DFT results

compound; case; method; remark; lower bound on log10 of the ratio of the uptake rate on Cl-terminated Si to that on SiO2 at 250 °C; lower bound on log10 of the ratio of the uptake rate on Cl-terminated Si to that on SiO2 at 400 °C; lower bound on log10 of the ratio of the uptake rate on Cl-terminated Si to that on SiO2 at 550 °C; log10 uptake rate ratio (Cl-terminated Si/SiO2, 250 °C, upper bound); log10 uptake rate ratio (Cl-terminated Si/SiO2, 400 °C, upper bound); log10 uptake rate ratio (Cl-terminated Si/SiO2, 550 °C, upper bound)
Si(100)-(2×1):Cl with one Cl per dimer atom versus amorphous SiO2 with 4.1 OH nm⁻²; initial uptake of SnCl4 with no inhibitor, precursor at 10 Pa; transition-state theory on r2SCAN+rVV10 (no better than guessing on published processes); "this method missed its lab check on sticking probabilities; first steps on ideal surfaces, not a film's selectivity; one patch of a glass that a learned potential made; the limits are for a further step that takes 1 s or no time; the slab has a lower form; this approach missed its lab check on selectivity; uptake on Cl-terminated Si may be too low; uptake on SiO2 may be too low"; -25.7; -22.7; -20.7; -19.2; -14.7; -11.8